DFT results

With DD-r²SCANH, we obtain for Al1 Li2 Mg12 O16 Sc1 (R-3m) a theoretical band gap of 8.86 eV.
Calculations on As1 Cs1 Ga2 O9 Rb1 Ta1 (P2_1) with DD-r²SCANH with spin-orbit coupling yield a theoretical band gap of 6.51 eV.